Computed values

1. PbTi₂O₅ (space group Pmmn): r²SCAN+rVV10 net magnetic moment 0.00 μB/atom
2. Pr₂Al₃Si (space group Pmm2): r2SCAN meta-GGA (remark: 4f moments left out) net magnetic moment 0.00 μB/atom
3. TlAg₇Cd₁₆Ga₈S₃₂ (space group Cm): r²SCANh net magnetic moment 0.00 μB/atom
4. Zr2Ir3Si4 (space group Cmce): r2SCAN meta-GGA net magnetic moment 0.00 μB/atom
5. TlAsO₂ (space group Cc): rev-vdW-DF2 net magnetic moment 0.00 μB/atom
6. gamma-iron oxyhydroxide (space group Cmc2₁): r²SCAN+U+rVV10 net magnetic moment 0.00 μB/atom
7. RbMoSbO₆ (space group Ima2): HSE06 hybrid DFT net magnetic moment 0.00 μB/atom
8. NaLiAu₂Ge₂ (space group Imm2): r2SCAN meta-GGA net magnetic moment 0.00 μB/atom
9. CaReN₃ (space group C2/c): HSE06 hybrid DFT net magnetic moment 0.00 μB/atom
10. Sr₃Rh₂Sn₂ (space group Pbcm): r2SCAN meta-GGA net magnetic moment 0.00 μB/atom
11. CaRh₂Si (space group Pnma): r2SCAN meta-GGA net magnetic moment 0.00 μB/atom
12. Hf4SiC2 (space group Cmcm): r2SCAN meta-GGA net magnetic moment 0.00 μB/atom